Calculated properties

* CdGaBrCl4 (C2/m): r2SCAN+rVV10 electron mass (along b) 0.41 m_e, electron mass (at 2° from a) 0.48 m_e, electron mass (at 2° from the normal to the ab plane) 0.99 m_e
* Cs2SeF6 (No. 164): DFT-r2SCAN volume 19 Å³ per atom
* NaGdP4O12 (P21/c): DFT-r2SCAN magnetic moment 0.4 μB per atom
* Fe2HCl6 (P-1): r2SCAN+U+rVV10 formation energy -0.9 eV per atom
* rubidium ruthenium chloride RbRuCl6 (No. 166): r2SCAN+rVV10 nearest neighbours (Ru–Cl) 2.30 Å, nearest neighbours (Rb–Cl) 3.41 Å
* thallium cobalt scandium chloride TlCoScCl6 (No. 5): r2SCAN+U+rVV10 shifted to the HSE06 gap onset of direct absorption at 1 per μm 4.02 eV, calculated onset above band gap 0.10 eV, onset of direct absorption at 10 per μm 4.68 eV, direct absorption at 589 nm 0.00 per μm, efficiency of an ideal solar cell 0.5 μm thick by direct absorption 0.0 %
* Y-Pd-Sn compound Y2Pd2Sn (No. 71): DFT-r2SCAN states at Fermi level with spin-orbit coupling 0.34 per eV per atom
* vanadium iridium silicide V2IrSi2 (No. 127): DFT-r2SCAN formation energy -0.6 eV per atom
* CsBa2SnS4Cl (No. 14): r2SCAN+rVV10 mean Bader basin volume (Cs) 37.5 Å³, mean Bader basin volume (Ba) 26.9 Å³, mean Bader basin volume (Sn) 17.1 Å³, mean Bader basin volume (S) 33.3 Å³, mean Bader basin volume (Cl) 34.4 Å³
* mercury indium telluride HgIn6Te4 (No. 2): r2SCAN+rVV10 elastic constant (C44) 8.8 GPa, elastic constant (C55) 8.2 GPa, elastic constant (C66) 11.7 GPa, elastic constant (C14) -0.7 GPa, elastic constant (C15) 2.7 GPa, elastic constant (C16) -0.9 GPa
* TaP2Se6 (No. 146): r2SCAN+rVV10 elastic constant (C15) 3.3 GPa
* potassium calcium nickel chloride KCaNiCl6 (No. 5): r2SCAN+U+rVV10 electrons per atom (filled shells, K 3p) 6.0, band centre from the valence band top (filled shells, K 3p) -11.26 eV, electrons per atom (filled shells, Ni 3d) 8.2, band centre from the valence band top (filled shells, Ni 3d) -3.24 eV, electrons per atom (filled shells, Cl 3p) 5.6, band centre from the valence band top (filled shells, Cl 3p) -1.37 eV
* ferrous pyrophosphate (Fe2P2O7) (No. 2): r2SCAN+U electron mass (at 38° from the normal to the bc plane) 11 m_e, electron mass (at 37° from c) 27 m_e
* scandium iron germanide Sc3FeGe3 (No. 12): DFT-r2SCAN formation energy -0.7 eV per atom
* rubidium lithium titanium selenide RbLiTiSe3 (No. 15): r2SCAN+rVV10 formation energy -1.4 eV per atom
* La2MgPd4As3 (P-4m2): DFT-r2SCAN interband ε2 (3 eV) 12, interband ε2 (5 eV) 7.6